Simulation summary

Within PBE0-D3(BJ)//ωB97X-D3(BJ), the reactant complex of the gas-phase oxidative addition IrCp + SiH2Cl2 → IrH(SiHCl2)Cp (triplet electronic state) (remark: not checked against measurements; strong spin-orbit coupling is left out) is found to have an enthalpy at 298 K relative to the separated reactants of -120.5 kJ/mol.
Within HSE06, the C–C complex (C_Si–C_Si) in β-Si3N4 (charge -1, spin 1/2, about C1 symmetry, nucleus: N with 1 C at 1.47 Å and 2 Si at 1.76 to 1.78 Å, 1.47 Å from the atom with the most spin) (remark: this charge is never the stable one) is found to have an isotropic ¹⁴N hyperfine coupling a of -2.82 MHz, an axial ¹⁴N hyperfine coupling b (A∥ = a + 2b) of 2.29 MHz, a quadrupole coupling eQVzz/h of ¹⁴N of -3.91 MHz, a field-gradient asymmetry η of 0.67, a net spin on the atom (in its Voronoi cell) of 0.040 electrons and a net s spin on the atom (in its PAW sphere) of -0.001 electrons.
the gas-phase dissociative ionization e⁻ + Sn(vinyl)4 → Sn(vinyl)3⁺ + C2H3 + 2 e⁻ was studied in ωB97M-V//ωB97X-D3(BJ) (remark: not checked against measurements), where its thermochemical threshold energy at 0 K equals 9.45 eV.
Within LAK + Boltzmann transport with a constant mean free path, skutterudite RhP3 (crystal structure from r2SCAN) (remark: not checked against measurements; its Fermi surface is small, so slight doping could change this greatly) is found to have a transverse orbital magnetoresistance Δρ/ρ (averaged over three axes, with field times mean free path at 100 T nm) of 2.9 %, a transverse orbital magnetoresistance Δρ/ρ (averaged over three axes, with field times mean free path at 1000 T nm) of 170 %, a longitudinal orbital magnetoresistance Δρ/ρ (averaged over three axes, with field times mean free path at 100 T nm) of 0.28 % and a longitudinal orbital magnetoresistance Δρ/ρ (averaged over three axes, with field times mean free path at 1000 T nm) of 3.9 %.
The H–C complex (H_i–C_O) in β-Ga2O3 (charge +1, at a 3-fold site of O, C1 symmetry, local vibrational mode: the 2nd highest of 4, a bend or wag of H across its bond to O) was studied in r2SCAN, where its share of the mode's kinetic energy (on the defect's H) equals 0.96 and its share of the mode's kinetic energy (on an O 1.04 Å from the defect's H) equals 0.03.
Within RPBE//r2SCAN+rVV10, the reaction H(g) + Cl* → HCl(g) (abstraction by a radical) at a surface Si atom on Cl-passivated Si0.5Ge0.5(001)-(2×1) strained to the Si lattice constant (−2.0%) (A = 2.36 nm² per surface cell) (remark: r2SCAN+rVV10 missed its lab check on barriers; one random arrangement of the alloy) is found to have an activation barrier (from the adsorbed state) of 0.20 eV, a transition-state energy (relative to the separated reactants) of 0.25 eV, a reverse barrier (from the adsorbed products) of 0.97 eV and an overall barrier (largest rise from any state to a later one, desorption included) of 0.25 eV.
Within harmonic transition-state theory on RPBE//rev-vdW-DF2, CH3CHCHN(CH3)CH3* → N(CH3)2* + CH3CHCH* on Ni/Si-terminated NiSi(111) is found to have a log10 of the forward rate constant in s⁻¹ (200 °C) of 6.2, a log10 of the forward rate constant in s⁻¹ (300 °C) of 7.6, a log10 of the forward rate constant in s⁻¹ (400 °C) of 8.6, a log10 of the backward rate constant in s⁻¹ (300 °C, per site at unit coverages) of -6.3 and a log10 of the reaction probability per collision from the gas (300 °C) of -9.0.
Within r2SCAN, Al_Sc substitutional defect at the coincidence-site interface of Al3Sc(111) and TiN(111), the latter N-terminated (Γ = 1/0.87 nm⁻² (antisite atoms), 1:4 surface-cell registry, azimuthal rotation 0°, TiN strained -3.4% and -3.4%) (remark: this method missed its lab check; an idealized interface, with no sites tried inside the TiN; may not be fully relaxed; the conductor would break within itself first) is found to have a Rice-Wang change in the work of separation per antisite atom (negative if embrittling) (antisite atom on the Al3Sc fracture surface) of 0.34 eV and a change in the work of separation per area (antisite atom on the Al3Sc fracture surface) of 0.06 J/m².
Within ωB97M-V//ωB97X-D3(BJ), vapor-phase BH3 addition to MoO2Cl2 producing MoH(O)(BH2O)Cl2 (remark: not checked against measurements) is found to have a transition-state enthalpy at 298 K (relative to the separated reactants, singlet path, step 2 of 2) of -57.4 kJ/mol.
Within r2SCAN+rVV10//rev-vdW-DF2, solid Ru(C5H5)(CO)2I (molecular crystal, space group P21/c, 4 formula units per primitive cell, an ordered model of a disordered crystal) (remark: the same calculation in rev-vdW-DF2 missed its lab check on differences between like compounds) is found to have a static sublimation energy (no vibrations) of 107.2 kJ/mol and a sublimation enthalpy at 298 K of 102.1 kJ/mol.
Within PBEsol ΔSCF on r2SCAN+rVV10 geometries, a C atom (bonded to 2 H and 2 C; one of 2 alike) of intact adsorbed BuNH2 on Ru(0001), with a quarter layer of O in hcp hollows (2×2) (coverage 0.99 per nm²) (remark: its lab check passed, but had no case like this; the hole is probably overscreened in this small cell) is found to have a core-level C 1s binding energy (from the Fermi level, calibrated to one measured line) of 284.82 eV.
the step c-[CH(SiCl2)CHCHCHCH](ad) → c-[CH(SiCl)CHCHCHCH](ad) + Cl(ad) on the Si-terminated (011) facet of PtSi (b < a < c) was studied in harmonic transition-state theory on r2SCAN+rVV10//rev-vdW-DF2 (remark: the same calculation in rev-vdW-DF2 missed its lab check on barriers), where its log10 of the forward rate constant in s⁻¹ (200 °C) equals 8.1, its log10 of the forward rate constant in s⁻¹ (300 °C) equals 9.0, its log10 of the forward rate constant in s⁻¹ (400 °C) equals 9.6 and its log10 of the backward rate constant in s⁻¹ (300 °C, per site at unit coverages) equals 5.9.